First-principles data

SiBiTe3 (P-31m)
functional: r2SCAN+rVV10
V/N: 33.8 Å³/atom

Hg$_2$Zn$_2$S$_3$Se (Pm), Te atom occupying a S lattice site (site 2 of 3), 1-in-12 replacement
functional: SCAN0
theoretical largest energy gap near the Fermi level: 2.124 eV
theoretical energy separation between the highest filled and lowest empty states: 2.124 eV

ScZnGe (P6$_3$/mmc), As atom occupying a Ge lattice site, 1-in-12 replacement
functional: PBEsol
density of states N(E) averaged over approximately E$_F$ ± 0.4 eV: 0.274 states/eV per atom

PtCuAl$_4$ (C2/m)
functional: r2SCAN+D3(BJ)-ATM
density of states N(E) averaged over approximately E$_F$ ± 0.4 eV: 0.326 states/eV per atom